compound  case  functional  remark  log10 of an upper bound on the high-pressure rate constant in s⁻¹ at 200 °C  log10 of an upper bound on the high-pressure rate constant in s⁻¹ at 300 °C  log10 of an upper bound on the high-pressure rate constant in s⁻¹ at 400 °C
the gas-phase reaction Sr(C5Me5)2 → Sr(C5Me5) + C5Me5  -  a collision-limit estimate on ωB97M-V//PBE0-D3(BJ)  not checked against measurements  -17.9  -11.4  -6.8
gas-phase reaction Co(MeCp)(chd) → Co(MeCp) + chd  chd: 1,3-cyclohexadiene  a collision-limit estimate on CCSD(T)//PBE0-D3(BJ)  not checked against measurements; a large T1 diagnostic; the program warned about an electronic state  -15.2  -8.9  -4.5